First-principles data

Within DFT-PBE, MnFeCoAl [F4̄3m] is found to have a density of states N(E) averaged over approximately EF ± 0.2 eV of 0.982 states/eV per atom, an average Fermi velocity of 0.980 10⁵ m/s, a spin polarization near EF of 96.52 % and a maximum site-projected spin moment of 2.301 Bohr magnetons. Within PBE+D3(BJ), Cu4SbAs [P4mm] is found to have a density of states N(E) averaged over approximately EF ± 0.2 eV of 0.341 states/eV per atom. dipalladium silicide [Fm3̄m] (+0.5% biaxial strain in the (001) plane) was studied in DFT (LDA), where its density of states N(E) averaged over approximately EF ± 0.2 eV equals 0.532 states/eV per atom and its average Fermi velocity equals 5.932 10⁵ m/s. A 2D sheet of In₂GaSe₄ (-1.5% biaxial strain in its plane) was studied in DFT-PBEsol, where its density of states N(E) averaged over approximately EF ± 0.2 eV equals 0.440 states/eV per atom, its E_strain equals 2.482 meV per atom and its average in-plane stress (tensile positive) equals -1.192 N/m. MnFePtNi [P4mm] was studied in DFT-PBEsol, where its density of states N(E) averaged over approximately EF ± 0.2 eV equals 0.806 states/eV per atom, its average Fermi velocity equals 3.474 10⁵ m/s, its spin polarization near EF equals -28.77 % and its maximum site-projected spin moment equals 3.265 Bohr magnetons. WMoN₂ [P3̄m1] (+2% biaxial strain in the (0001) plane) was studied in WC, where its density of states N(E) averaged over approximately EF ± 0.2 eV equals 0.435 states/eV per atom and its average Fermi velocity equals 7.228 10⁵ m/s. MoZrS4 [Cmmm] was studied in TPSS, where its density of states N(E) averaged over approximately EF ± 0.2 eV equals 0.772 states/eV per atom. cubic Laves phase MgZn₂ was studied in DFT-PBEsol, where its density of states N(E) averaged over approximately EF ± 0.2 eV equals 0.246 states/eV per atom. Within TPSS, Hf2ZrCAs [R3m] is found to have a density of states N(E) averaged over approximately EF ± 0.2 eV of 0.534 states/eV per atom. PdCoTe₂Se₂ [P2/m] was studied in DFT (LDA), where its density of states N(E) averaged over approximately EF ± 0.2 eV equals 0.393 states/eV per atom. Within DFT-PBE, CSi₃ [P3m1] (-0.5% uniaxial strain along [0001]) is found to have a density of states N(E) averaged over approximately EF ± 0.2 eV of 0.213 states/eV per atom, an average Fermi velocity of 4.825 10⁵ m/s, an E_strain of 0.293 meV per atom and a tension-positive uniaxial stress of -1.402 GPa. Ba₂CdGeO₅ [Pmm2] was studied in revPBE, where its density of states N(E) averaged over approximately EF ± 0.2 eV equals 0.168 states/eV per atom. antiperovskite La₃AlC (+3% biaxial strain in the (001) plane, other dimensions held) was studied in PBE+D3(BJ), where its density of states N(E) averaged over approximately EF ± 0.2 eV equals 0.730 states/eV per atom, its E_strain equals 21.09 meV per atom and its direction-averaged in-plane stress σip (positive for tension) equals 3.851 GPa. Ni₂PdIn₃ [Cmmm] (+2% biaxial strain in the (001) plane) was studied in DFT (r2SCAN), where its density of states N(E) averaged over approximately EF ± 0.2 eV equals 0.507 states/eV per atom, its E_strain equals 10.37 meV per atom and its direction-averaged in-plane stress σip (positive for tension) equals 4.249 GPa. Ge2TiSiN4 [I-4] was studied in DFT-PBEsol, where its density of states N(E) averaged over approximately EF ± 0.2 eV equals 0.173 states/eV per atom. WC-type niobium(III) nitride (-4.5% biaxial strain in the (0001) plane) was studied in LAK, where its density of states N(E) averaged over approximately EF ± 0.2 eV equals 0.051 states/eV per atom, its E_strain equals 115.5 meV per atom and its direction-averaged in-plane stress σip (positive for tension) equals -39.36 GPa. caesium [Im3̄m] (+3% biaxial strain in the (111) plane) was studied in DFT-PBEsol, where its density of states N(E) averaged over approximately EF ± 0.2 eV equals 1.257 states/eV per atom, its average Fermi velocity equals 5.449 10⁵ m/s and its direction-averaged in-plane stress σip (positive for tension) equals 0.092 GPa. bcc nickel (at 10 GPa) was studied in DFT (LDA), where its density of states N(E) averaged over approximately EF ± 0.2 eV equals 1.730 states/eV per atom and its average Fermi velocity equals 3.057 10⁵ m/s. Within DFT-PBE, TaW₂Mo₂C₅ [P3m1] (+3% shear strain between [1-100] and [0001]) is found to have a density of states N(E) averaged over approximately EF ± 0.2 eV of 0.288 states/eV per atom, an E_strain of 7.032 meV per atom and a σ_shear of 6.965 GPa. TiZrMoSi6 [P2] was studied in DFT-PBEsol, where its density of states N(E) averaged over approximately EF ± 0.2 eV equals 0.270 states/eV per atom. Within optB88-vdW, Ti₂VCN₂ [P3̄m1] (remark: doubtful) is found to have a density of states N(E) averaged over approximately EF ± 0.2 eV of 0.480 states/eV per atom. Mg₂Ni₃P [R3̄m] (+1.5% uniaxial strain along [0001]) was studied in PW91, where its density of states N(E) averaged over approximately EF ± 0.2 eV equals 0.516 states/eV per atom. Within optB88-vdW, HfVRe [Imma] (+2% uniaxial strain along [100]) is found to have a density of states N(E) averaged over approximately EF ± 0.2 eV of 0.534 states/eV per atom. Within rev-vdW-DF2, NbZrCN [R3m] (on the lattice of HfZrCN) is found to have a density of states N(E) averaged over approximately EF ± 0.2 eV of 0.356 states/eV per atom and an average Fermi velocity of 6.247 10⁵ m/s. Within revPBE, PtSn₄ [Ccce] is found to have a density of states N(E) averaged over approximately EF ± 0.2 eV of 0.314 states/eV per atom. V₂SSe₂ [P3̄m1] (at 4 GPa) was studied in rSCAN, where its density of states N(E) averaged over approximately EF ± 0.2 eV equals 0.628 states/eV per atom, its spin polarization near EF equals -35.65 % and its maximum site-projected spin moment equals 1.625 Bohr magnetons. MoNiP2 [P-3m1] (+1.6% biaxial strain in the (0001) plane) was studied in DFT-PBE, where its density of states N(E) averaged over approximately EF ± 0.2 eV equals 0.292 states/eV per atom. HfMo₃N₄ [P2/m] was studied in DFT-PBEsol, where its density of states N(E) averaged over approximately EF ± 0.2 eV equals 0.447 states/eV per atom. Within rev-vdW-DF2, PbWSe4 [P2/m] (on the lattice of SnWSe4) is found to have a density of states N(E) averaged over approximately EF ± 0.2 eV of 0.346 states/eV per atom. Within rev-vdW-DF2, NiSBr [Pmmn] is found to have a density of states N(E) averaged over approximately EF ± 0.2 eV of 0.578 states/eV per atom. MgMnPCl [R3m] was studied in PBE+D3(BJ) (remark: not the ground state), where its density of states N(E) averaged over approximately EF ± 0.2 eV equals 0.603 states/eV per atom, its average Fermi velocity equals 2.042 10⁵ m/s, its spin polarization near EF equals -64.08 % and its maximum site-projected spin moment equals 3.849 Bohr magnetons. Within r2SCAN+rVV10, CoPSe₃ [R3̄] is found to have a density of states N(E) averaged over approximately EF ± 0.2 eV of 0.362 states/eV per atom.